First-principles data

HSE06-D3(BJ)//r2SCAN+rVV10 predicts that the reaction O-SiH(NMe2)2* + OH → O-Si(NMe2)2(OH)* + H (ligand's substitution by a radical; following O-H* + SiH(NMe2)3 → O-SiH(NMe2)2* + HNMe2; the grafted Si is bonded to one O of the surface) on hydroxylated α-cristobalite SiO<sub>2</sub>(101) with 4.9 single silanols per nm² (1.63 nm² cell) (remark: not checked against measurements; a higher saddle may lie on the way; depends on whether the radical takes a hydrogen bond) has a saddle-point energy relative to the separated reactants of -1.54 eV, a reverse barrier height with respect to the products in their adsorbed state of 0.07 eV and an overall energy barrier including desorption (largest rise from any state to a later one) of 0.03 eV.
r2SCAN meta-GGA gives Sn on Hf's site next to interstitial N in monoclinic HfO2 (P21/c) (charge -3, on the O site with 3 Hf at 2.04 to 2.14 Å, atom: O with 2 Hf at 2.03 Å, 1 Sn at 2.04 Å, 1 O at 2.41 Å and 1 N at 2.45 Å, 2.0 Å from the defect) a ground-state Bader charge of O of -1.27 e and a change in O Bader charge relative to the perfect crystal of 0.02 e.
r2SCAN+rVV10 gives AsH<sub>3</sub> on 1 ML H-capped 4H-SiC(0001) (one H atop each top Si) (coverage 1.02 per nm², intact) a nearest nonbonded approach of adsorbate As to surface H of 2.95 Å and a largest As-H bond length change upon adsorption of 0.002 Å.
HSE06 hybrid DFT predicts that the Mg interstitial (Mg<sub>i</sub>) in wurtzite gallium(III) nitride (P6<sub>3</sub>mc, no. 186) (charge +2) has a Mg–Ga distance (4th to 6th nearest Ga atoms) of 2.56 Å and a Mg–Ga stretching force constant for the 4th to 6th nearest Ga atoms of 5.3 eV/Å².
HSE06-D3//r2SCAN+rVV10 gives trimethylaluminium adsorbed on the Ge(110) surface with each topmost Ge bonded to a single H (coverage 0.74 per nm², intact) (remark: not checked against measurements; counts from the monomer, though the vapour can be largely dimers) an energy of adsorption, negative when adsorption is favorable of -0.59 eV.
vdW-DF2 predicts that imidazole adsorbed on bare W(110) (coverage 0.88 per nm², intact) has a shortest bond from adsorbate N to surface W of 2.18 Å.
RPBE//rev-vdW-DF2 predicts that the reaction CH3CH(CH3)CH2CH(CH3)CH3* → CH3CH(CH3)CH2C(CH3)CH3* + H* on Ru(0001) (remark: not checked against measurements) has a ΔE<sub>r</sub> (each adsorbed species calculated separately) of 0.68 eV.
RPBE on rescaled r2SCAN geometries predicts that B trapped at a vacancy of Ti in tetragonal TiAl<sub>3</sub> (titanium trialuminide) (I4/mmm, no. 139) (B next to 5 Al and 3 Ti, host Al displaced off the lattice sites) (remark: not checked against measurements; a site further from the vacancy may bind it more) has an interstitial B–vacancy binding energy without zero-point correction (positive = attractive) of 0.07 eV and a zero-point-corrected vacancy binding energy E<sub>bind</sub> of interstitial B (ZPE from r2SCAN, positive when binding is favorable) of 0.14 eV.